Calculated properties

r2SCAN-D4//PBE0-D3(BJ) gives the gas-phase reaction GaH2(iPr) → GaH + C3H8 (remark: not checked against measurements) a ΔrH(298 K) of 49.2 kJ mol⁻¹.
CCSD(T)//ωB97X-D3(BJ) gives the exchange reaction MoO<sub>2</sub>Cl<sub>2</sub>(g) + Al(C<sub>2</sub>H<sub>5</sub>)<sub>3</sub>(g) → MoO<sub>2</sub>(C<sub>2</sub>H<sub>5</sub>)Cl(g) + Al(C<sub>2</sub>H<sub>5</sub>)<sub>2</sub>Cl(g) (remark: not checked against measurements) a reaction enthalpy ΔH<sub>r</sub> (298 K) of -67.4 kJ mol⁻¹.
CCSD(T)//PBE0-D3(BJ) gives the gas-phase reaction Si(CH3)3(N(C(CH3)(NCH3))(CH3)) → Si(CH2)(CH3)(N(C(CH3)(NCH3))(CH3)) + CH4 (remark: not checked against measurements) a heat of reaction, ΔH, at 298 K of 170.4 kJ mol⁻¹.
ωB97M-V//PBE0-D3(BJ) gives the gas-phase reaction Al(CH3CH(CH2)CH3)3 → AlH(CH3CH(CH2)CH3)2 + CH3C(CH2)CH3 (remark: this method missed its lab check) a heat of reaction, ΔH, at 298 K of 107.8 kJ mol⁻¹.
ωB97M(2)//PBE0-D3(BJ) predicts that the gas-phase reaction BiH2(NEt2) → BiH2(NHEt) + C2H4 (remark: not checked against measurements) has a ΔrH(298 K) of 75.0 kJ mol⁻¹.
ωB97M(2)//PBE0-D3(BJ) predicts that the gas-phase reaction IrCl(cod) + SiH4 → IrH(cod) + SiH3Cl (cod: 1,5-cyclooctadiene) (remark: not checked against measurements) has a ΔrH(298 K) of 55.5 kJ mol⁻¹.
CCSD(T)//PBE0-D3(BJ) predicts that the gas-phase reaction ZnH(OMe) → Zn + MeOH (remark: not checked against measurements) has a ΔrH(298 K) of 29.7 kJ mol⁻¹.
PW6B95-D3(BJ)//ωB97X-D3(BJ) gives the exchange reaction CuCl(g) + AlH<sub>3</sub>(g) → CuH(g) + AlH<sub>2</sub>Cl(g) (remark: not checked against measurements) a reaction enthalpy ΔH<sub>r</sub> (298 K) of -44.3 kJ mol⁻¹.
PBE0-D3(BJ)//ωB97X-D3(BJ) predicts that the exchange reaction PtCl₂(CO)₂(g) + AlH₃(g) → PtHCl(CO)₂(g) + AlH₂Cl(g) (remark: not checked against measurements) has a reaction enthalpy ΔH<sub>r</sub> (298 K) of -137.9 kJ mol⁻¹.
ωB97M-V//PBE0-D3(BJ) gives the gas-phase reaction AsF3 + NH3 → AsF2(NH2) + HF (remark: not checked against measurements) a ΔrH(298 K) of 44.9 kJ mol⁻¹, a reaction Gibbs energy, Δ<sub>r</sub>G, at T = 298 K and p = 1 bar of 42 kJ mol⁻¹, a reaction Gibbs energy, Δ<sub>r</sub>G, at T = 500 K and p = 1 bar of 40 kJ mol⁻¹ and a reaction Gibbs energy, Δ<sub>r</sub>G, at T = 700 K and p = 1 bar of 37 kJ mol⁻¹.
PBE0-D3(BJ)//ωB97X-D3(BJ) predicts that the gas-phase reaction TaF<sub>5</sub> + HCOOH → Ta(HCOO)F<sub>4</sub> + HF (remark: the same calculation in ωB97M-V missed its lab check on transition metals' reaction enthalpies) has a reaction enthalpy ΔH<sub>r</sub> (298 K) of 3.8 kJ mol⁻¹.
r2SCAN-D4//PBE0-D3(BJ) predicts that the gas-phase reaction AlH2F → AlH2 + F (remark: not checked against measurements) has a heat of reaction, ΔH, at 298 K of 646.9 kJ mol⁻¹.